Simulation summary

Task: estimate the GGA-PBEsol result for tetragonal SrCuIn3 [I4mm] (remark: without LO-TO splitting).
Answer: highest-frequency Γ mode without LO–TO splitting 191 cm⁻¹

Q: What does TM give for the neutral Si vacancy (site 11 of 15) in monoclinic SnSi15 [Cm] (48-atom simulation cell) (remark: doubtful: the moment doesn't fit the electron count, so bands are partly filled on this k-mesh)?
A: The cell spin magnetic moment is 0.619 μB and the maximum atom-resolved spin moment is 0.106 μB.

Q: What does r2SCAN+SOC give for the neutral Mo vacancy in tetragonal MoNi6Al [P4/mmm] (32-atom simulation cell)?
A: The density of electronic states g(E) within roughly 0.4 eV on either side of the Fermi level is 0.737 states/eV per atom.

Task: estimate the HSE12s result for Mn2Fe5 [P-1].
Answer: density of electronic states g(E) within roughly 0.4 eV on either side of the Fermi level 0.370 states/eV per atom, spin polarization near the Fermi level -33.72 % and maximum atom-resolved spin moment 4.065 μB

Task: estimate the HSE result for the monoclinic LaSbP2 (010) surface [Cm] (slab thickness = 11.9 Å).
Answer: IP 4.63 eV

Task: estimate the PBEsol+SOC result for Cu2RuBr6 [R-3].
Answer: net magnetic moment μ 0.22 μ_B/atom

Task: estimate the HISS result for the (11-20) surface of CaHgBr2 [R-3m] (10.4 Å film).
Answer: EA 2.22 eV

Q: What does GGA-PBEsol give for the tetragonal HgTlCl (100) surface [P4/nmm] (slab thickness = 6.5 Å)?
A: The IP is 5.42 eV.

Q: What does GGA-PBEsol give for the D022 vanadium trialuminide (100) surface [I4/mmm] (slab thickness = 5.6 Å)?
A: The workfunction is 4.49 eV.

Q: What does r2SCAN-L give for the neutral Mg vacancy in rhombohedral Mg2Ni3B [R-3m] (24-atom simulation cell)?
A: The density of electronic states g(E) within roughly 0.4 eV on either side of the Fermi level is 0.543 states/eV per atom.

Task: estimate the HSE result for the trigonal Na2SrO2 (11-20) surface [P-3m1] (slab thickness = 11.2 Å).
Answer: EA 1.28 eV

Task: estimate the HSE result for an As-for-C substitution (4-fold site) in orthorhombic GeSi3C3Sn [Amm2] (site fraction 1/12).
Answer: energy of substitution 1.37 eV

Q: What does GGA-PBEsol give for a (10-10)-oriented film of Hf2AlB6 (thickness ≈ 9 Å, indexed as {11-20} in the underlying hexagonal cell, Ti substituted for the outermost Hf)?
A: The density of electronic states g(E) within roughly 0.2 eV on either side of the Fermi level is 0.448 states/eV per atom.

Task: estimate the PBEsol+SOC result for the (11-20) face of trigonal neodymium oxysulfide (Nd2O2S) [P-3m1] (slab thickness = 3.9 Å).
Answer: EA 3.23 eV

Q: What does r²SCAN give for the orthorhombic Hf3CoGe2 (100) surface [Pnma] (slab thickness = 15.8 Å)?
A: The density of electronic states g(E) within roughly 0.2 eV on either side of the Fermi level is 0.634 states/eV per atom.

Q: What does r²SCAN give for a Cd-for-Zn substitution in hexagonal LaZnIn [P6_3mc] (site fraction 1/8)?
A: The length of lattice vector a is 4.799 angstrom, the length of lattice vector c is 7.850 angstrom, the average distance from the impurity site to the 10 nearest atoms is 3.261 angstrom and the lattice volume change on a per-atom basis is 1.138 %.

Task: estimate the PET-OMAD-S (machine-learned potential) result for hexagonal Zr4AuGaN2 [P-6m2] (remark: without LO-TO splitting).
Answer: highest-frequency Γ mode without LO–TO splitting 530 cm⁻¹

Task: estimate the r2SCAN+D4 result for a neutral Ag vacancy (6-fold site) in Ca6Ag16N [Im-3m] (46-atom cell, from the pure elements).
Answer: defect formation enthalpy ΔHf 0.76 eV

Task: estimate the GGA-PBEsol result for Sn6Se3S2 [C2/m] (remark: doubtful: the cell and its end members may not have kept one structure).
Answer: energy of mixing ΔE_mix (reference states: Sn6S5 and Sn6Se5, both in space group C2/m) -3.611 meV/atom

Task: estimate the HISS result for the (100) surface of PuOF [P4/nmm] (5.9 Å film).
Answer: net magnetic moment μ 1.67 μ_B/atom

Task: estimate the HSE result for a Zn-for-In substitution (site 1 of 3) in monoclinic Ag3In2GaSe6 [C2] (site fraction 1/4) (remark: doubtful: the k-mesh, or the interpolation on it, may be too coarse).
Answer: computed largest gap near EF 1.126 eV

Q: What does LDA give for the (10-10) surface of Ti3Ni3Ge2Si [P-62m] (10.7 Å film) (remark: doubtful: it includes the strain energy of another functional's geometry)?
A: The E_surf is 2.64 J/m².

Task: estimate the MACE-MPA-0 (machine-learned potential) result for a Rb-for-Sr substitution in orthorhombic SrCuO2 (site fraction 1/8).
Answer: energy of substitution 3.34 eV

Q: What does r²SCAN give for the rhombohedral TiV2NiSi2 (11-20) surface [R-3m] (slab thickness = 3.7 Å)?
A: The computed energy band gap is 0.00 eV.